Calculated properties

When Li(110) deposited on AlN(11−20) is calculated with r2SCAN+rVV10, the separation between the metal and substrate slabs is 1.60 Å.

We ran r2SCAN+rVV10 on Hf(0001) deposited on YF3(010) and found that its separation between the metal and substrate slabs is 1.33 Å.

When NiAl(110) deposited on polar orthorhombic hafnia-type HfO2(110) is calculated with r2SCAN+rVV10, the separation between the metal and substrate slabs is 1.97 Å.

We ran r2SCAN+rVV10 on Ir(001) deposited on baddeleyite-type ZrO2(111) and found that its separation between the metal and substrate slabs is 1.76 Å.

When Zn(0001) on Ga2O3(100) (β-gallia structure) is calculated with r2SCAN+rVV10, the separation between the metal and substrate slabs is 2.79 Å.

We ran r2SCAN+rVV10 on CoAl(110) deposited on AlF3(01−12) and found that its separation between the metal and substrate slabs is 1.97 Å.

We ran r2SCAN+rVV10 on Rh(111) deposited on W-terminated W2B(001) and found that its separation between the metal and substrate slabs is 2.15 Å.

When Tl(0001) deposited on corundum-type Ga2O3(0001) is calculated with r2SCAN+rVV10, the separation between the metal and substrate slabs is 2.21 Å.

We ran r2SCAN+rVV10 on RuAl(110) deposited on ZrSi(210) and found that its separation between the metal and substrate slabs is 1.92 Å.

When Nb(110) deposited on MoSi2(101) is calculated with r2SCAN+rVV10, the separation between the metal and substrate slabs is 1.94 Å.

When W(110) deposited on SnO2(100) is calculated with r2SCAN+rVV10 (remark: the interface didn't stay intact), the separation between the metal and substrate slabs is 1.28 Å.

We ran r2SCAN+rVV10 on CuZn(110) deposited on Ca-terminated CaSnO3(010) and found that its separation between the metal and substrate slabs is 2.52 Å.